First-principles data

K2Mn5Na6O10 (Cm, #8) | r2SCAN | magnetization M: 0.74 μB per atom
LuO3Y (R-3c, #167) | PBE | calculated bandgap: 3.13 eV
BaO6PbTi2 (P4mm, #99), on the lattice of SrPbTi2O6 | GW (G0W0 from PBE) | calculated lowest direct band-gap energy E_dir: 3.433 eV
ordered Mg0.5Hg0.5Se0.5Te0.5 (R3m, #160), -4.5% uniaxial strain along [1-100] | r2SCAN | total energy per atom referenced to zero strain: 8.334 meV/atom | uniaxial stress (tension positive): -1.789 GPa